DFT results

Compound	Functional	Remark	Allen-Feldman thermal conductivity (600 K) [W/(m K)]
a-SiCN (atomic ratio Si:C:N = 17:77:6, density 2.705 g/cm³)	r2SCAN+rVV10	a learned potential made the glass; the alloy has partly unmixed; this method failed its lab check; its conductivities tend to be low	1.97